First-principles data

Formula	Space group	System	Theory	Remark	Result
Sn$_3$Pb$_5$O$_8$	Cm	-	r²SCAN	doubtful	directional harmonic mean hole mass ⟨1/m$_h$*⟩⁻¹ 2.632 mₑ
SrV2O6	P-31m	-	GGA-PBEsol	-	formation energy from the elements -2.61 eV/atom
ZnSnP$_{14}$	Pnma	-3% uniaxial strain along [010]	HSE	-	length of lattice vector a 13.04 angstrom; lattice parameter b 9.502 angstrom; unit-cell edge length c 10.80 angstrom; density 3.065 g/cm³; average nearest-neighbor distance 2.223 angstrom; smallest first-neighbour distance of zinc 2.427 angstrom
Ta$_2$RuCo$_3$Ni$_2$	Cmmm	-	HSE	-	magnetic moment per atom 0.39 Bohr magnetons per atom
Ta$_5$Rh	Cmmm	-	r2SCAN+D3(BJ)-ATM	-	average DOS within approximately ±0.2 eV of the Fermi level 0.684 states/eV per atom
PtCu$_8$	I4/mmm	-	OFR2	doubtful: it includes the strain energy of another functional's geometry	formation energy from the elements -0.06 eV/atom
Co$_7$Ir	I4/mmm	-	r²SCAN	-	length of lattice vector a 4.001 angstrom; unit-cell edge length c 11.54 angstrom; density 10.87 g/cm³; average nearest-neighbor distance 2.441 angstrom
Ti2Ta3Si4	P21/c	on the lattice of Hf2Ta3Si4	HSE	-	average DOS within approximately ±0.4 eV of the Fermi level 0.334 states/eV per atom
InGa$_4$P$_2$As$_3$	Imm2	-	PET-OMAD-S (machine-learned potential)	-	shear modulus (VRH average) 36.09 GPa; Hill-averaged Young's modulus 91.72 GPa; Poisson's ratio (Hill) 0.271; calculated Vickers hardness (empirical relation) 5.450 GPa; v$_L$ (polycrystal) 4.799 km s⁻¹; polycrystalline shear wave velocity 2.691 km s⁻¹
Nb$_4$Mo$_3$Ru	Pmmm	-	GGA-PBEsol	-	computed band-gap energy 0.00 eV
GaBN$_2$	C2/m	-	DFT-LDA	doubtful	directional harmonic mean hole mass ⟨1/m$_h$*⟩⁻¹ 0.738 mₑ
La$_5$Ag$_4$Cd	P4/mmm	+2% biaxial strain in the (001) plane, other dimensions held	MACE-MPA-0 (machine-learned potential)	-	strain energy per atom 6.984 meV per atom; ⟨σ$_∥$⟩ (tension positive) 1.898 GPa
YO$_2$	Fm-3m	-	MACE-MPA-0 (machine-learned potential)	-	energy relative to the C2/m phase 254.6 meV per atom
Ca3Cu2O4Cl2	I4/mmm	-	GGA-PBEsol	-	average DOS within approximately ±0.4 eV of the Fermi level 0.147 states/eV per atom
Ca$_2$Ti$_2$SnO$_8$	C2/m	-1.5% uniaxial strain along [001]	HSE	-	maximum first-shell Ti–neighbour separation r$_{max}$ 2.133 angstrom; average transverse strain 0.512 %
Fe$_7$Pb	I4/mmm	-	GGA-PBEsol	-	average volume per atom 12.4 Å3/atom